DFT results

NaLiTa2O6 (R3) was studied in optB88-vdW, where its effective mass of electrons equals 0.89 mₑ. Within GGA-PBEsol, Cd2Zn6S6TeSe (Pm) is found to have an effective mass of electrons of 0.13 mₑ.